Simulation summary

DFT-r2SCAN run on AlN, interstitial molybdenum atom (remark: the spin is unsure; a lower state may be missing) finished: m_loc(Mo), q = +1, PAW-sphere projection = 0.71 μ_B
DFT-r2SCAN run on hexagonal La2O3 [P-3m1], substitutional molybdenum on the lanthanum site (remark: the spin is unsure) finished: m_loc(Mo), q = +2, PAW-sphere projection = 0.83 μ_B, m_loc(Mo), q = +1, PAW-sphere projection = 1.59 μ_B, m_loc(Mo), q = -1, PAW-sphere projection = 3.07 μ_B, m_loc(Mo), q = -2, PAW-sphere projection = 2.46 μ_B, m_loc(Mo), q = -3, PAW-sphere projection = 1.83 μ_B
DFT-r2SCAN run on ordered In0.125Al0.875N [Cm], interstitial molybdenum atom, ordered alloy (remark: the spin is unsure; a lower state may be missing) finished: m_loc(Mo), q = +1, PAW-sphere projection = 0.74 μ_B
DFT-r2SCAN run on Al7BN8 [Cm], Mo on B's site, an ordered alloy (remark: the spin is unsure) finished: m_loc(Mo), q = -1, PAW-sphere projection = 2.92 μ_B
DFT-r2SCAN run on tetragonal PbTiO3 [P4mm], interstitial molybdenum atom (remark: the spin is unsure; a lower state may be missing) finished: m_loc(Mo), q = +2, PAW-sphere projection = 2.55 μ_B
DFT-r2SCAN run on zircon-type HfSiO4, substitutional molybdenum on the silicon site (remark: the spin is unsure) finished: m_loc(Mo), q = +1, PAW-sphere projection = 0.74 μ_B, m_loc(Mo), q = 0, PAW-sphere projection = 1.52 μ_B, m_loc(Mo), q = -1, PAW-sphere projection = 2.29 μ_B, m_loc(Mo), q = -3, PAW-sphere projection = 2.33 μ_B, m_loc(Mo), q = -4, PAW-sphere projection = 1.45 μ_B
DFT-r2SCAN run on zinc blende BN, interstitial molybdenum atom (remark: the spin is unsure; a lower state may be missing) finished: m_loc(Mo), q = +1, PAW-sphere projection = 0.57 μ_B